Computed values

According to r2SCAN+D3(BJ), Sr3SSe2 (P-3m1) (at 2 GPa) (remark: without LO-TO splitting) has a top zone-centre optical mode of 250 cm^-1.

According to PBEsol, NiAs-type MgTe (P63/mmc) (remark: without LO-TO splitting) has a top zone-centre optical mode of 306 cm^-1.

According to PET-OMat-S (machine-learned potential), LaPt4Al3 (R-3m) (+0.75% biaxial strain in the (11-20) plane) (remark: without LO-TO splitting) has a top zone-centre optical mode of 329 cm^-1.

At the HSE06 level, ordered Sn0.25Si0.75 (P-6m2) (remark: without LO-TO splitting) shows a top zone-centre optical mode of 476 cm^-1.

At the PET-OMat-S (machine-learned potential) level, BeCu2SiTe4 (I-4) (remark: without LO-TO splitting) shows a top zone-centre optical mode of 433 cm^-1.

At the HSE06 level, Cs2SrZnI2Br4 (I4/mmm) (remark: without LO-TO splitting) shows a top zone-centre optical mode of 160 cm^-1.

At the r²SCAN level, CsNaAuBi (Ama2) (remark: without LO-TO splitting) shows a top zone-centre optical mode of 152 cm^-1.

At the PBEsol level, Ba2ZrTiSe6 (Fm-3m) (remark: without LO-TO splitting) shows a top zone-centre optical mode of 271 cm^-1.

According to r²SCAN, FrCsPb2F6 (Fm-3m) (-2.4% biaxial strain in the (111) plane, other dimensions held) (remark: without LO-TO splitting) has a top zone-centre optical mode of 459 cm^-1.

At the r²SCAN level, Al2BAs3 (I-4m2) (-0.75% biaxial strain in the (001) plane) (remark: without LO-TO splitting) shows a top zone-centre optical mode of 595 cm^-1.

According to r2SCAN+D3(BJ), Hg2AsI2 (P-1) (at 4 GPa) (remark: without LO-TO splitting) has a top zone-centre optical mode of 259 cm^-1.

At the HSE06 level, AgCu2Sn2 (P-6m2) (remark: without LO-TO splitting) shows a top zone-centre optical mode of 195 cm^-1.